Compound; Symmetry; Case; measured; Method; Result
AgMnF3; P63/mmc; -; -; r2SCAN+U; calculated direct gap Eg^dir 1.66 eV
GdMg8Ru; P4/mmm; -; -; DFT (r2SCAN); ΔHf -0.04 eV/atom
BaRh2SnAs; I4mm; -; -; DFT (r2SCAN); net magnetic moment μ 0.00 μB per atom
TaW2Mo3P2; I222; -; -; DFT (r2SCAN); "ρ 12.62 g/cm³; E_compound − E_competing phases 77 meV atom⁻¹; cohesive energy Ec 6.30 eV/atom; N(EF) 0.59 per eV per atom"
β-CaB4O7; -; -; -; DD-r2SCANH; energy by which the lowest direct gap exceeds the band gap with the DD-r2SCANH functional 0.34 eV
Ti2CN; Fd-3m; -; -; DFT (PBE); net magnetic moment μ 0.00 μB per atom
Sc3Ta5V16; P-43m; -; -; DFT (r2SCAN); "ρ 8.16 g/cm³; E_compound − E_competing phases 156 meV atom⁻¹; cohesive energy Ec 5.20 eV/atom; N(EF) 1.24 per eV per atom"
Na3CaTc4O12; P-42m; double counting: following, kelvin: 600; -; PBEsol+DMFT at 600 K; relative DMFT spectral weight of the magnetic ions at the poorer gap edge (taken as 0 for no gap or a gap set by a wide band) 0.0 %
CsAlSi; P4/nmm; -; -; DFT (r2SCAN); ΔHf -0.12 eV/atom
IrSeI; F-43m; -; -; hybrid DFT (HSE06); calculated direct gap Eg^dir 2.03 eV
NaPbF3; Cmcm; -; -; an optimally tuned hybrid (PBE-based, with a spin-orbit correction); calculated direct–fundamental bandgap difference (optimally tuned hybrid functional) 0.02 eV
LiCN; P63mc; -; -; DFT (r2SCAN); static εr 4.1
MgTaO3(OH); Pm; -; -; DFT (r2SCAN); "ρ 6.43 g/cm³; cohesive energy Ec 5.99 eV/atom"
Li2Ag4S3; I-42m; -; -; DFT (r2SCAN); "ρ 4.90 g/cm³; cohesive energy Ec 3.20 eV/atom"
CrSiF6; P-1; -; -; r2SCAN+rVV10; ΔHf -3.18 eV/atom
CsAu3Tl2As2; R-3m; -; -; r2SCAN+rVV10; calculated energy gap 0.72 eV
TiAuIn; P63/mmc; -; -; DFT (r2SCAN); ΔHf -0.34 eV/atom
Ra2MnO4; Fmm2; -; -; hybrid DFT (HSE06); ΔHf -2.20 eV/atom
MgSO3·6H2O; R3; -; density = 1.725 g/cm³ (hexagonal); r2SCAN+rVV10; "ρ 1.78 g/cm³; E_compound − E_competing phases 16 meV atom⁻¹; cohesive energy Ec 3.85 eV/atom"
LiNi3C; Pm-3m; -; -; DFT (r2SCAN); volume 10.3 A^3/atom
NaAgF3; Cc; -; -; DFT (r2SCAN); volume 14.4 A^3/atom
LiFe2WO6; Fdd2; -; -; r2SCAN+U; net magnetic moment μ 0.00 μB per atom
Cr2TiO5; C2/c; -; -; hybrid DFT (HSE06); calculated direct gap Eg^dir 3.22 eV
Na2PbHfF8; I-4; -; -; hybrid DFT (HSE06); calculated direct gap Eg^dir 7.25 eV